[HSE] GeSSe (P3m1), nanosheet, 1-layer-thick film (remark: doubtful): E_vac − E_VBM = 6.1 eV